First-principles data

At the DFT (PBEsol) level, MnPdNiGa [I-4m2] shows a density of states within about 0.2 eV of the Fermi level of 0.338 states/eV per atom, a mean Fermi velocity of 5.124 10⁵ m/s, a spin polarisation near the Fermi level of 9.35 %, a largest spin moment on one atom of 3.456 μB, a magnetocrystalline anisotropy (positive for an easy axis) of -0.103 meV/atom and a magnetocrystalline anisotropy per volume (positive for an easy axis) of -1.278 MJ/m³.
According to DFT-LDA, NbSnS<sub>4</sub> (niobium tin sulfide) [No. 10] (constrained to the NbPtS<sub>4</sub> lattice) has a density of states within about 0.2 eV of the Fermi level of 0.455 states/eV per atom.